DFT results

compound & symmetry & system & functional & net magnetic moment μ [μ_B/atom] \\
\hline
monoclinic AuMnZr & C2/m & (010) in-plane biaxial strain of -3% & PBEsol & 0.99 \\